Within MACE-MPA-0 (machine-learned potential), a neutral Si-on-Ti antisite in LuTiSi in P4/nmm, tetragonal (24-atom supercell, referenced to the pure elements) is found to have a defect formation enthalpy ΔHf of 0.1 eV.

Within SevenNet-l3i5 (machine-learned potential), a neutral C vacancy in Ti3CN2 in I4/mmm, tetragonal (30-atom supercell, referenced to the pure elements) is found to have a defect formation enthalpy ΔHf of 1.0 eV.

A neutral Ta vacancy in TaNbP2 in Pc (32-atom cell, from the pure elements) was studied in PET-OMAD-S+D3(BJ) (machine-learned potential), where its defect formation enthalpy ΔHf equals 4.3 eV.

A neutral Se vacancy (site 5 of 6) in InGaAl2Se6 in P1 (30-atom cell, from the pure elements) was studied in DFT-PBE (remark: doubtful: it includes the strain energy of another functional's geometry), where its defect formation enthalpy ΔHf equals 3.3 eV.

A neutral Se vacancy (site 2 of 2) in Cd4HgSe2Te3 in Imm2, orthorhombic (30-atom supercell, referenced to the pure elements) was studied in DFT (r2SCAN), where its defect formation enthalpy ΔHf equals 2.9 eV.

Within PBE+D3(BJ), a neutral Sb vacancy in Sb2S3 in R-3m, rhombohedral (biaxially strained by +1.5% in the (0001) plane, supercell of 35 atoms, sulfur-rich) is found to have a defect formation enthalpy ΔHf of 1.2 eV.

A neutral O vacancy (site 3 of 4) in Ge3SiO8 in C2, monoclinic (24-atom supercell, referenced to the pure elements) was studied in DFT (r2SCAN), where its defect formation enthalpy ΔHf equals 4.2 eV.

Within DFT (LDA), a neutral Zn vacancy in Mg4ZnO5 in R-3m, rhombohedral (40-atom supercell, referenced to the pure elements) (remark: doubtful: it includes the strain energy of another functional's geometry) is found to have a defect formation enthalpy ΔHf of 6.3 eV.

Within MACE-MPA-0 (machine-learned potential), a neutral Sb-on-In antisite (next to 1 As, 1 P and 2 Sb) in In4PAs2Sb in Pm, monoclinic (32-atom supercell, referenced to the pure elements) is found to have a defect formation enthalpy ΔHf of 1.1 eV.

Within PET-OMAD-S+D3(BJ) (machine-learned potential), a neutral Se vacancy (site 2 of 5) in Hf3SSe5 in Cm, monoclinic (27-atom supercell, referenced to the pure elements) is found to have a defect formation enthalpy ΔHf of 3.3 eV.

A neutral interstitial H atom in RuCuAl4 in I422, tetragonal (24-atom supercell, referenced to the pure elements) was studied in PET-OMAD-S (machine-learned potential), where its defect formation enthalpy ΔHf equals 0.3 eV.

A neutral S vacancy (next to 2 Mo and 1 Re) in a sheet of MoReS4 (36-atom supercell, referenced to the pure elements) was studied in DFT (LDA), where its defect formation enthalpy ΔHf equals 1.5 eV.

Within DFT-PBEsol, a neutral Si vacancy (6-fold site) in PtNi3Si4 in Amm2, orthorhombic (32-atom supercell, referenced to the pure elements) is found to have a defect formation enthalpy ΔHf of 1.4 eV.

A neutral Si-on-Nb antisite in NbSi2 in P3212 (27-atom cell, Nb-rich) was studied in RPBE (remark: doubtful: it includes the strain energy of another functional's geometry), where its defect formation enthalpy ΔHf equals 5.1 eV.

Within PET-MAD-S 1.6 (machine-learned potential), a neutral Si vacancy in A15 Mo3Si in Pm-3n, cubic (32-atom host supercell, Si-rich regime) is found to have a defect formation enthalpy ΔHf of 4.0 eV.

A neutral Y vacancy in Mg2Y Laves phase (36-atom host supercell, Y-rich regime) was studied in PET-OMat-S (machine-learned potential), where its defect formation enthalpy ΔHf equals 1.5 eV.

A neutral In vacancy in InAlPAs in R3m, rhombohedral (28-atom supercell, referenced to the pure elements) was studied in PET-OMat-S (machine-learned potential), where its defect formation enthalpy ΔHf equals 2.6 eV.

Within DFT-PBEsol, a neutral interstitial O atom in Zr2Ga in I4/mcm, tetragonal (24-atom host supercell, Zr-rich regime) is found to have a defect formation enthalpy ΔHf of -5.1 eV.

Within PET-OMat-S (machine-learned potential), a neutral Pt-on-Ti antisite in Ti2PtAu in P4/mmm, tetragonal (32-atom supercell, referenced to the pure elements) is found to have a defect formation enthalpy ΔHf of 0.0 eV.

A neutral Ag-on-Bi antisite in AgBiS2 in R-3m, rhombohedral (28-atom supercell, referenced to the pure elements) was studied in PBEsol+D3(BJ) (remark: doubtful: it includes the strain energy of another functional's geometry), where its defect formation enthalpy ΔHf equals 2.1 eV.

A neutral I vacancy in a sheet of PbFI (supercell of 24 atoms at an in-plane biaxial strain of +1.5%, chemical potentials of the pure elements) was studied in SevenNet-0 (machine-learned potential), where its defect formation enthalpy ΔHf equals 1.6 eV.

A neutral C interstitial in rock-salt TaC in Fm-3m (32-atom cell, Ta-rich) was studied in DFT-PBEsol, where its defect formation enthalpy ΔHf equals 6.8 eV.

Within PET-OMAD-S+D3(BJ) (machine-learned potential), a neutral Ga-on-Al antisite in InGa2AlO6 in R3, rhombohedral (40-atom supercell, referenced to the pure elements) is found to have a defect formation enthalpy ΔHf of 2.9 eV.

Within vdW-DF-cx, a neutral Si vacancy in AlNbCSi in R3m, rhombohedral (28-atom supercell, referenced to the pure elements) (remark: doubtful: it includes the strain energy of another functional's geometry) is found to have a defect formation enthalpy ΔHf of 2.0 eV.

Within DFT-PBE, a neutral Co vacancy in NbCoSn in I-4m2, tetragonal (24-atom supercell at -1.5% equibiaxial strain parallel to (001), pure elements as reservoirs) (remark: doubtful: it includes the strain energy of another functional's geometry) is found to have a defect formation enthalpy ΔHf of 2.2 eV.

Within DFT-PBE, a neutral C vacancy (next to 3 Hf and 3 Mo) in Hf3MoC4 in R-3m, rhombohedral (32-atom supercell, referenced to the pure elements) (remark: doubtful: it includes the strain energy of another functional's geometry) is found to have a defect formation enthalpy ΔHf of 0.2 eV.

Within SevenNet-l3i5 (machine-learned potential), a neutral Lu-on-Al antisite in LuYAl2O6 in Imm2 (40-atom cell, from the pure elements) is found to have a defect formation enthalpy ΔHf of 0.7 eV.

Within GFN1-xTB (tight binding), a neutral Ge vacancy (site 1 of 2) in Ge in P43212 (24-atom cell, from the pure elements) is found to have a defect formation enthalpy ΔHf of 1.2 eV.

Within DFT-PBE, a neutral interstitial C atom in Ta5NbN6 in Pm, monoclinic (24-atom supercell, referenced to the pure elements) (remark: doubtful: it includes the strain energy of another functional's geometry) is found to have a defect formation enthalpy ΔHf of 2.9 eV.

A neutral Si-on-C antisite (next to 3 Si and 1 Ti) in TiSiC2 in P63mc, hexagonal (32-atom supercell, referenced to the pure elements) was studied in DFT-PBEsol (remark: doubtful: it includes the strain energy of another functional's geometry), where its defect formation enthalpy ΔHf equals 1.5 eV.

A neutral Hf vacancy in L12 HfIr3 (32-atom host supercell, Hf-rich regime) was studied in DFT-PBEsol, where its defect formation enthalpy ΔHf equals 6.6 eV.

A neutral Nb vacancy in Nb2CAs MAX phase (32-atom supercell, referenced to the pure elements) was studied in DFT-PBEsol, where its defect formation enthalpy ΔHf equals 3.5 eV.